Computed values

crystal	space group	method	result
UTcC<sub>2</sub>	Pnma, No. 62	r2SCAN	volume 12.3 Å³ per atom
double perovskite Sm<sub>2</sub>CoMnO<sub>6</sub>	-	r²SCAN+U	elastic constant (C46) 1.0 GPa